Mo2WTaSi8 (I-4m2), +2% biaxial strain in the (001) plane
functional: DFT (PBE)
energy relative to the unstrained cell: 14.59 meV/atom
mean in-plane stress, positive in tension: 8.206 GPa